Computed values

r2SCAN run on an O vacancy with added 2 H near the interface of amorphous HfO2 on amorphous SiO2, 0.8 Å into the amorphous SiO2 from interface 1 (remark: one site in one model; shallow levels aren't counted; the passivant doesn't stay bonded at the defect) finished: lowest-formation-energy charge state with the Fermi level at the valence band edge of amorphous HfO2 = 4 e, thermodynamically stable charge state for E_F at the a-HfO2 CBM = 0.00 e